Calculated properties

Within r2SCAN on PBEsol geometries, Zn on Al's site at the 1/2⟨110⟩ 60° dislocation in aluminium [Fm3̄m] (b = 1/2⟨110⟩, ξ ∥ ⟨110⟩, (111) glide plane, defect repeated periodically every 8.5 Å along the line) (remark: this method missed its lab check) is found to have a segregation energy to the dislocation, sign chosen so that positive means attraction of 0.08 eV.

Within HSE06-D3(BJ)//r2SCAN+rVV10, the reaction In(CH3)3(g) → In(CH3)2* + CH3* (dissociative adsorption; In(CH3)2 goes to the N atom and CH3 to the In atom) at two top atoms that face each other across a trough (bare In and bare N) on clean InN (101̄0) facet (1.61 nm² surface cell) (remark: not checked against measurements) is found to have an adsorption energy before reaction, E(adsorbed) − E(separated) of -2.10 eV and a ΔE_rxn from the separated reactants to the product of -2.34 eV.

Within r2SCAN+rVV10 with HSE06 band edges, interstitial Si in Al4Sb3As [P-43m] (an ordered alloy) (remark: a lower state may be missing; spin-orbit coupling matters here, and is left out) is found to have a transition level (2+/0) above Ev of 1.02 eV and a transition level (2+/0) below Ec of 0.41 eV.

H₃PO₄ attack on an Al(OH)₂(H₂O)-PH₂ cluster representing AlP with Al–P bond rupture in aqueous medium (1 M etchant, 3 more waters treated explicitly, bond from the metal to the incoming group forms first) was studied in ωB97M-V/C-PCM//B3LYP-D4 (remark: this method missed its lab check; the change with temperature is unreliable; the metal has fewer neighbors than in many solids, so may react far more easily than its film; the metal may hold too few waters; ωB97M-V's barriers on metals are below measured ones), where its log10 of the pseudo-first-order Eyring rate constant per bond in s⁻¹ at 80 °C and 1 mol/L etchant equals 7.9 and its log10 of the pseudo-first-order Eyring rate constant per bond in s⁻¹ at 160 °C and 1 mol/L etchant equals 8.8.

solid AlCe(OtBu)7 (molecular crystal, space group R3, 1 formula unit per primitive cell) was studied in PBE0-D4//rev-vdW-DF2 (remark: the same calculation in rev-vdW-DF2 missed its lab check on differences between like compounds), where its sublimation energy at 0 K without ZPE equals 124.1 kJ/mol, its molar enthalpy of sublimation at T = 298 K equals 121.8 kJ/mol and its D4 vdW part of the vibrationless sublimation energy equals 149.8 kJ/mol.

An ordered monolayer of the alkyne C14H26 (C-H* + R-C≡CH → C-CH=CHR*, R = dodecyl) on fully H-terminated diamond (111), i.e. one H atop each top-layer C (packing density 4.56 molecules/nm², 1 per supercell) was studied in rev-vdW-DF2, where its number of gauche defects in the chains equals 0 per cell, its average number of bonds to the surface equals 1 per molecule and its bond length from the molecule's C to the surface's C equals 1.53 Å.

Within DD-PBE0 on HSE06 geometries, Zr on Si's site next to interstitial O in α-quartz SiO2 [P3221] (charge +1, spin 1/2, about C1 symmetry, nucleus: Zr with 6 O at 1.89 to 2.52 Å, part of the defect, 2.32 Å from the atom with the most spin) is found to have an e²qQ/h (⁹¹Zr) of -67.2 MHz and a Voronoi spin population of the atom of -0.005 electrons.

gaseous Se(OH) (name: hydroxoselenium) was studied in binary-encounter-Bethe (BEB) theory on G0W0 levels//ωB97X-D3(BJ) (remark: not checked against measurements), where its total electron impact ionisation cross-section at 10 eV equals 0.123 Å², its total electron impact ionisation cross-section at 12 eV equals 0.658 Å², its total electron impact ionisation cross-section at 15 eV equals 1.47 Å², its total electron impact ionisation cross-section at 20 eV equals 2.83 Å², its total electron impact ionisation cross-section at 30 eV equals 4.65 Å² and its total electron impact ionisation cross-section at 50 eV equals 6.03 Å².

Within r²SCAN, an O atom (bonded to 2 Ga and 1 Zn; 3.99 Å from the defect) at interstitial H (charge -1; as a hydroxyl; nearest metals Ga at 2.5 Å, Ga at 2.5 Å, Ga at 2.6 Å, Ga at 3.0 Å and Ga at 3.1 Å) in amorphous Ga-Zn-O with Ga:Zn = 2:1 (remark: such values missed their lab check; a learned potential made the glass; metals trap two of the electrons; includes a lasting rearrangement of the glass) is found to have a ¹⁷O NMR quadrupolar coupling parameter C_Q of 4.75 MHz and a quadrupolar asymmetry parameter ηQ of 0.72.

Within r2SCAN+rVV10//rev-vdW-DF2, the reaction Al(CH3)2Cl* → Al(CH3)Cl* + CH3* on Al/Rh-terminated RhAl(110) precovered with 7.9 CH3 per nm² (1.01 nm² cell) (remark: the same calculation in rev-vdW-DF2 missed its lab check on clean surfaces' barriers; it binds differently on the clean surface) is found to have a transition-state energy relative to that on the clean surface, both referenced to the gas phase of 3.22 eV.

Within GGA-PBEsol, the band of the Ga-O stretch of OH bonded to Ga (4 modes per cell) at the reacting site before the step O-H* + SiMe3(NMe2) → O-SiMe3* + HNMe2 on GaAs(110), with one OH on each top Ga and one H on each top As (1.4 nm² cell) is found to have a mean bond length ⟨r⟩ of the stretching bonds of 1.819 Å.

Within GGA-PBEsol, interstitial germanium in alpha-calcium difluoride (at the energy minimum of the migration path) (remark: not checked against measurements) is found to have an algebraically smallest eigenvalue of Pij, the elastic dipole tensor, in the 0 charge state (positive if the crystal expands) of 18.3 eV, a middle principal value of the elastic dipole tensor Pij at q = 0 (positive = expands the crystal) of 18.3 eV and a P1 in the 0 charge state (elastic dipole principal values ordered P1 ≥ P2 ≥ P3, positive for dilatation of the crystal) of 18.7 eV.

Within CCSD(T)//ωB97X-D3(BJ), the gas-phase protolysis AlH(CH3CH(CH3)O)(CH3) + H2 → AlH2(CH3CH(CH3)O) + CH4 is found to have a molar reaction enthalpy ΔrH at T = 298 K of -10.9 kJ/mol.

Within PBEsol on r2SCAN geometries, Sn migration by the vacancy mechanism in TaN [P-6m2] (on N's site, paired with a vacancy of N) (remark: the same calculation in r2SCAN missed its lab check; may not be converged with the cell's size; a structure wasn't relaxed in its final electronic state) is found to have an extrinsic diffusion activation energy (fixed vacancy concentration) of 3.69 eV.

a ferroelectric o-phase (Pca21) Hf₀.₅Zr₀.₅O₂ (001) layer between two grounded Mo (110) contacts (8 cation planes thick, ordered alloy, bcc Mo strained to fit the film, abrupt single-domain model, polarization counted from cubic fluorite, with Al in place of all the outermost cations and 1/2 O removed for each outermost cation at its top interface, at the bottom electrode) was studied in LDA on r2SCAN+rVV10 geometries (remark: the same calculation in r2SCAN+rVV10 missed its lab check; includes any change in the interface's bonding), where its Φn(P away from electrode) − Φn(P toward electrode) equals -0.02 eV.

Within DD-RSH-CAM, interstitial tungsten in tellurium-I (remark: an unsure finite-size correction; a lower state may be missing; spin-orbit coupling matters here, and is left out; less sure for a partly filled d or f shell; this method missed its lab check) is found to have a donor level (+/0) below Ec of 0.17 eV.

The band of the antisymmetric deformation of CH3 bonded to C (2 modes per cell) at the reacting site after the step EtSH → SEt* + H* (EtSH dissociates at a bond to H) on clean W(110) surface (cell area 1.1 nm²) was studied in r2SCAN+rVV10 (remark: not checked against measurements; the product may have lower forms), where its infrared band strength per cell for out-of-plane polarisation equals 3.4 km/mol.

Within HSE06 at r2SCAN's lattice, Si on C's site next to Si on C's site in 4H-SiC [P63mc] (4H polytype, charge 0, Cs symmetry) is found to have an average distance between the defect Si atom and 4 neighboring Si atoms of 2.151 Å.

Within r2SCAN with HSE06 band edges, a silicon-for-oxygen substitution in ZnMgO₂ [Pmc2₁] (ordered alloy, Wyckoff position 2a, neighbors: 2 Mg + 2 Zn, mean distance 1.98 Å, optimal growth conditions for incorporation on this site, element-referenced chemical potentials Si: -3.1 eV, O: -3.28 eV) (remark: the host itself is unstable; the chemical potentials are unsure; an unsure finite-size correction; not checked against measurements) is found to have a ΔEf(q = +5) with the Fermi energy at the VBM of -5.63 eV, a ΔEf(q = +4) with the Fermi energy at the VBM of -4.65 eV, a ΔEf(q = +3) with the Fermi energy at the VBM of -2.13 eV and a formation energy with the Fermi level at midgap of 3.08 eV.

The reaction C3H8(g) → CH(CH3)2* + H* (dissociative adsorption; CH(CH3)2 goes to the Ga atom and H to the N atom) at two bonded surface atoms (bare Ga and bare N) on clean (112̄0) GaN (1.14 nm² supercell) was studied in r2SCAN+rVV10 (remark: its k-points omit Γ, so the gap may be too wide), where its top of the slab's occupied states referenced to vacuum before the step equals -6.20 eV and its energy of the slab's lowest unoccupied state relative to the vacuum level before reaction equals -3.12 eV.

Within r²SCAN, an In atom (bonded to 4 O; to 5 O without the defect; 2.78 Å from the defect) at interstitial H (charge -1; as a hydroxyl; nearest metals Ga at 2.4 Å, In at 2.5 Å, In at 2.8 Å, In at 3.0 Å and In at 3.6 Å) in In-Ga-Zn oxide (amorphous, 3:2:1 metal atomic ratio) (remark: such values missed their lab check, which had only other elements; a learned potential made the glass; it may ionize in a larger cell; metals trap two of the electrons, and in HSE06 such forms are almost never as stable as charge +1) is found to have a ¹¹⁵In quadrupolar coupling constant C_Q of -322 MHz and a quadrupolar asymmetry parameter ηQ of 0.76.

An O atom (bonded to 1 Si at 1.60 Å and 1 Ga at 1.81 Å with an angle of 120°; 3.1 Å from the defect's centre; 0.9 Å into the amorphous SiO2 from the interface at the metal face (0001) of Al0.25Ga0.75N) at a Ga dangling bond (backed by three N) (charge 0; spin moment 1 μB; 0.5 Å into the Al0.25Ga0.75N from the interface at the metal face (0001) of Al0.25Ga0.75N) in a stack of SiO₂ on polar Al₀.₂₅Ga₀.₇₅N surfaces was studied in PBEsol ΔSCF on HSE06 geometries (remark: atoms' shifts narrowly missed their lab check; one small model of the interface; the mean of any spin-split line), where its O 1s CLS vs. the same atom with the defect absent equals 0.01 eV.

Within r2SCAN ΔSCF on r2SCAN+rVV10 geometries, an O atom (bonded to C; O-C 1.16 Å) of intact adsorbed dicobalt hexacarbonyl tert-butylacetylene on bare Ge(100), with buckled dimers (p(2×2)) (coverage 0.78 per nm²) (remark: not checked against measurements; partly dissociated, with a bond stretched by over 18%) is found to have a core-level O 1s binding-energy shift (relative to O bonded to C in gaseous CCTBA) of -2.46 eV, an initial-state part of the O 1s shift (relative to O bonded to C in gaseous CCTBA) of -0.65 eV and a final-state (screening) part of the O 1s shift (relative to O bonded to C in gaseous CCTBA) of -1.81 eV.

Within ωB97M-V/SMD//B3LYP-D4, H₂O₂/F⁻ oxidation of the Si-H bond in the SiGe cluster model Si(GeH₃)₃-H, in water (3 extra explicit H2O, preassociated etchant at 1 mol/L, multistep oxidation) (remark: this method missed its lab check) is found to have a ΔGRC relative to isolated reactants (T = 25 °C) of 23.2 kJ/mol, a Gibbs free energy of the first transition state (Si-F bond formation) relative to the separated reactants at 25 °C of 56.8 kJ/mol, a ΔG of the adduct intermediate with respect to the separate reactants at 25 °C of 45.7 kJ/mol, a Gibbs free energy of TS2 (H–O formation, Si–H and O–O cleavage, H transfer) relative to the separated reactants at 25 °C of 132.7 kJ/mol and a Gibbs free energy of the product complex relative to the separated reactants at 25 °C of -384.6 kJ/mol.

Within r2SCAN ΔSCF on r2SCAN+rVV10 geometries, a surface Hf atom (bonded to 6 O, and to Cl of the adsorbate; 1.1 Å below the adsorbate-free surface's top heavy atom) beside the adsorbed product of the step O-H* + AlMe2Cl → O-AlMeCl* + CH4 on hydroxylated monoclinic HfO2(001), with 7.6 bridging OH per nm² (coverage 0.95 per nm²) (remark: its lab check passed, but had no case like this; the product may have lower forms; less sure for a transition metal in a compound) is found to have a Hf 4f7/2 binding energy shift relative to the substrate peak of 0.03 eV, an initial-state Hf 4f7/2 chemical shift referenced to the substrate signal of -0.12 eV and a final-state (screening) contribution to the Hf 4f7/2 binding energy shift from the substrate line of 0.15 eV.

Within r2SCAN ΔSCF on r2SCAN+rVV10 geometries, a Zr atom (in C9H17N2Zr; bonded to 2 N and 5 C, and to 3 O of the surface) of the adsorbed product of the step O-H* + ZrCp(NMe2)3 → O-Zr(C5H5)(NMe2)2* + HNMe2 on ZrO₂(001) (monoclinic, hydroxylated, bridging OH at 7.5 nm⁻²) (areal coverage of 0.93 per square nanometer) (remark: its lab check passed, but had no case like this; the product may have lower forms; less sure for a transition metal in a compound) is found to have a Zr 3d5/2 binding energy shift relative to the substrate peak of -0.58 eV, an initial-state Zr 3d5/2 chemical shift referenced to the substrate signal of -0.32 eV and a final-state (screening) contribution to the Zr 3d5/2 binding energy shift from the substrate line of -0.26 eV.

An O atom (neighbours Zn at 1.99 Å (which has 4 O), Zn at 2.02 Å (5 O), Zn at 2.06 Å (4 O), In at 2.22 Å (6 O)) in amorphous In-Ga-Zn oxide (In:Ga:Zn = 2:1:1) (defect-free, quenched sample 6, 1 eV broadening, energy scale calibrated to ZnO's measured peak) was studied in r2SCAN with a full core hole (remark: not checked against measurements; a learned potential made the glass), where its O K-edge XANES peak height (absolute cross section, peak 1 of 3) equals 1.50 Mb, its oxygen K-edge photoabsorption cross section at peak 2 of 3 equals 0.70 Mb and its σ_peak (O K-edge XAS, peak 3 of 3) equals 0.46 Mb.

Within HSE06 on r2SCAN geometries, a Ga atom (bonded to 5 O; 3.99 Å from the defect) at an O vacancy (charge +2; the missing O was bonded to 3 Ga; nearest metals Ga at 1.9 Å, Ga at 2.2 Å, Ga at 2.3 Å, Ga at 3.0 Å and Ga at 3.5 Å) in amorphous Ga-Zn oxide (Ga:Zn = 5:1) (remark: such values missed their lab check; a learned potential made the glass) is found to have a nuclear quadrupole coupling constant C_Q of ⁷¹Ga of -11.4 MHz.

A magnesium-for-aluminum substitution next to a vacant aluminum site in rhombohedral lanthanum aluminium oxide [R3̄c] (charge -2, atom: O with 1 O at 1.49 Å, 1 Al at 2.09 Å and 4 La at 2.59 to 2.82 Å, 1.8 Å from the defect) was studied in r²SCAN, where its O Bader charge q (ground state) equals -0.82 e and its change in O Bader charge relative to the perfect crystal equals 0.73 e.

Interstitial Ca in cubic BAs [F-43m] (in the lowest form on its migration path) was studied in GGA-PBEsol (remark: not checked against measurements), where its relaxation volume for q = +2, EF at the VBM equals 28.0 Å3 and its relaxation volume in charge state +2 with the Fermi level at the conduction band minimum equals 25.8 Å3.

Within r²SCAN, a Zn atom (bonded to 4 O; 3.24 Å from the defect) at an O vacancy (charge +2; the missing O was bonded to 2 Ga and 1 Zn; nearest metals Zn at 2.2 Å, In at 2.5 Å, Ga at 2.7 Å, Ga at 3.0 Å and Zn at 3.2 Å) in In-Ga-Zn oxide (amorphous, 2:3:1 metal atomic ratio) (remark: such values missed their lab check; a learned potential made the glass) is found to have a nuclear quadrupole coupling constant C_Q of ⁶⁷Zn of -25.0 MHz and a quadrupolar asymmetry parameter ηQ of 0.83.

Within r²SCAN, Si substituting for Co at the coincidence interface of B20 CoSi(001) with TiN(001) (one antisite atom per 0.77 nm², matched at 4:9 surface cells, rotated by 0°, TiN strained by -2.4% and -2.4%) (remark: not checked against measurements; an idealized interface, with no sites tried inside the TiN; r2SCAN probably overstates its magnetism; the host has moments that may be an artifact; the interface was relaxed in a higher electronic state) is found to have an E_seg at the most stable segregation site, relative to a substitutional site in bulk CoSi (negative if bound) of -1.61 eV.